Calculated properties

Crystal  Space group  Case  Method  Remark  Surface energy [J/m2]
CaZrP2  R3m  (11-20) surface, 7.6 Å film  HSE06  doubtful: it includes the strain energy of another functional's geometry  1.06
Ti2CoNi2Si4  P3m1  (11-20) surface, 7.7 Å film  r2SCAN  -  2.16
BaPd₂Ge  R3̄m, no. 166  (112̄0)-oriented surface, 4.4 Å thick film  rMS-RPBEl  doubtful: it includes the strain energy of another functional's geometry  0.72
TiPd₈  I4/mmm, no. 139  (001)-oriented surface, 7.7 Å thick film  MACE-MPA-0 (machine-learned potential)  -  1.68
tetragonal yttrium dicarbide  -  (001)-oriented surface, 15.4 Å thick film  PBEsol  -  1.20
Ag₂CdSiS₃Se  Cm, no. 8  (010)-oriented surface, 3.9 Å thick film  r2SCAN  -  0.42
FeB2  P63/mmc  (10-10) surface, 9.6 Å film  optPBE-vdW  doubtful: it includes the strain energy of another functional's geometry  2.48
ZrRh3Ge2  P63/mmc  (10-10) surface, 11.0 Å film  vdW-DF3-opt1  -  2.08
HfAuAl  P6̄2m, no. 189  (101̄0)-oriented surface, 5.8 Å thick film  r2SCAN  -  2.14
CaNiSi3  I4mm  (100) surface, 6.1 Å film  PET-OMat-S (machine-learned potential)  -  0.95
VW₂GeSi₅  I4mm, no. 107  (110)-oriented surface, 4.5 Å thick film  r2SCAN  -  2.15
LaYNiCu  F-43m  (110) surface, 9.8 Å film  MS1  doubtful: it includes the strain energy of another functional's geometry  0.80
ordered Cd₀.₄Zn₀.₆S₀.₈Se₀.₂  Imm2, no. 44  (010)-oriented surface, 7.9 Å thick film  PET-OMat-S (machine-learned potential)  -  0.34
CrZn₄  I4/m, no. 87  (110)-oriented surface, 8.4 Å thick film  MACE-MPA-0 (machine-learned potential)  -  0.91
VTaC₂  C2/m, no. 12  (100)-oriented surface, 19.4 Å thick film  r²SCAN+SOC  doubtful: it includes the strain energy of another functional's geometry  1.48
ZrPt₂Si₂  P4/nmm, no. 129  (100)-oriented surface, 5.8 Å thick film  PET-OMat-S (machine-learned potential)  -  1.56
V2WMo2  R-3m  (0001) surface, 13.3 Å film  PBEsol  -  3.40
ZnO (zinc oxide)  Pbca, no. 61  (100)-oriented surface, 8.2 Å thick film  optB88-vdW  doubtful: it includes the strain energy of another functional's geometry  0.97
Au9Sn  C2/m  (100) surface, 18.6 Å film  HSE06  doubtful: it includes the strain energy of another functional's geometry  0.95
Au₅In  P2/m, no. 10  (110)-oriented surface, 11.4 Å thick film  PBEsol  doubtful: the cells may differ in a second way, such as a distortion that only some of them made, so their differences needn't come from the stated change  0.84
PtAg₂Cu₃  R3m, no. 160  (112̄0)-oriented surface, 4.1 Å thick film  EAM (force field)  -  1.69
Ti₃Cu₄Si₂  P6̄2m, no. 189  (101̄0)-oriented surface, 15.7 Å thick film  vdW-DF3-opt2  doubtful: it includes the strain energy of another functional's geometry  2.45
Sc₆Sb₃AsSe₂  C2/m, no. 12  (010)-oriented surface, 11.8 Å thick film  r²SCAN+D3(BJ)  -  1.19
Au₆Ag₂Zn₃  C2/m, no. 12  (001)-oriented surface, 10.3 Å thick film  PBEsol  doubtful: this method may have relaxed the cell to another structure than the given one  1.36
PdNiAuIn₂  P3m1, no. 156  (112̄0)-oriented surface, 6.5 Å thick film  vdW-DF-C09  doubtful: it includes the strain energy of another functional's geometry  1.35
AgTeI  C2/m  (010) surface, 8.4 Å film  r2SCAN  doubtful: it includes the strain energy of another functional's geometry  0.36
FeCo₅Pd  R3m, no. 160  (112̄0)-oriented surface, 6.3 Å thick film  EAM (force field)  -  2.03
V₉Mo  C2/m, no. 12  (110)-oriented surface, 8.0 Å thick film  r²SCAN-L  doubtful: it includes the strain energy of another functional's geometry  2.75
CaAu₂Al  Pnma, no. 62  (100)-oriented surface, 3.7 Å thick film  HSE06  doubtful: it includes the strain energy of another functional's geometry  0.99
CdZn3S4  R3m  (11-20) surface, 5.8 Å film  PET-OMAD-S+D3(BJ) (machine-learned potential)  -  0.72
Pt4Ag  R-3m  (10-11) surface, 4.8 Å film  BEEF-vdW  doubtful: it includes the strain energy of another functional's geometry  1.59
ordered In₀.₈Ga₀.₂As₀.₂Sb₀.₈  I4̄m2, no. 119  (100)-oriented surface, 6.7 Å thick film  PBEsol  -  0.50